1. ZnTiIr2 (space group Fm-3m), W incorporated on the Ti sublattice, 12.5% W-doped: DFT-PBE (remark: doubtful) density of electronic states g(E) within roughly 0.4 eV on either side of the Fermi level 0.374 states/eV per atom
2. Mg2Y4Ni2CuAg (space group Amm2): DFT (LDA) density of electronic states g(E) within roughly 0.4 eV on either side of the Fermi level 0.718 states/eV per atom, alloy formation enthalpy from the Cmmm parent compounds MgY2NiAg and MgY2NiCu 2.536 meV atom⁻¹
3. NbWS4 (space group Pmma): rev-vdW-DF2 (remark: doubtful) density of electronic states g(E) within roughly 0.4 eV on either side of the Fermi level 0.434 states/eV per atom
4. CoFe (space group C2/m): DFT-PBE density of electronic states g(E) within roughly 0.4 eV on either side of the Fermi level 0.785 states/eV per atom, spin polarization near the Fermi level -54.22 %, maximum spin magnetic moment on a single atom 2.696 Bohr magnetons; vs observed: Fe0.5Co0.5 (B2, Pm-3m): ordered moment = 3 μB (for Fe, ordered alloy, approximate value, polarised neutron diffraction)
5. cubic ScN, neutral vacant N site, 32-atom host supercell: DFT-PBEsol density of electronic states g(E) within roughly 0.4 eV on either side of the Fermi level 0.150 states/eV per atom
6. L12 HfRh3: revTPSS density of electronic states g(E) within roughly 0.4 eV on either side of the Fermi level 0.835 states/eV per atom
7. CoP3 skutterudite, Te incorporated on the P sublattice, 8.33% Te-doped: DFT (LDA) (remark: doubtful) density of electronic states g(E) within roughly 0.4 eV on either side of the Fermi level 0.261 states/eV per atom
8. Hf4CN3 (space group Pm-3m): DFT-PBEsol density of electronic states g(E) within roughly 0.4 eV on either side of the Fermi level 0.281 states/eV per atom
9. PtPdSi (space group I-4m2), Cu incorporated on the Pd sublattice, substituted fraction x = 1/8: DFT-PBE density of electronic states g(E) within roughly 0.4 eV on either side of the Fermi level 0.435 states/eV per atom
10. YIrAl (space group Imma), Zn incorporated on the Al sublattice, 25% Zn-doped: DFT-PBE density of electronic states g(E) within roughly 0.4 eV on either side of the Fermi level 0.608 states/eV per atom
11. TiS2 (space group P-3m1): WC density of electronic states g(E) within roughly 0.4 eV on either side of the Fermi level 0.225 states/eV per atom
12. Mn2FeCoPd2Ni10 (space group I4/mmm): DFT-PBEsol density of electronic states g(E) within roughly 0.4 eV on either side of the Fermi level 0.975 states/eV per atom, spin polarization near the Fermi level -42.89 %, maximum spin magnetic moment on a single atom 3.456 Bohr magnetons, alloy formation enthalpy from the P4/mmm parent compounds MnFePdNi5 and MnCoPdNi5 1.311 meV atom⁻¹
13. PtPd2NiSi4 (space group Pm), neutral vacant Si site (site 3 of 4), 32-atom host supercell: RPBE density of electronic states g(E) within roughly 0.4 eV on either side of the Fermi level 0.284 states/eV per atom
14. Hf2InC MAX phase: DFT-r2SCAN density of electronic states g(E) within roughly 0.4 eV on either side of the Fermi level 0.254 states/eV per atom
15. Ti3WSi8 (space group C2), In substituting for Si (next to 2 Si and 4 Ti), 1 in 24: DFT-PBE density of electronic states g(E) within roughly 0.4 eV on either side of the Fermi level 0.387 states/eV per atom
16. CaF2-type CoSi2, Sb incorporated on the Si sublattice, substituted fraction x = 1/16: r2SCAN+rVV10+SOC density of electronic states g(E) within roughly 0.4 eV on either side of the Fermi level 0.297 states/eV per atom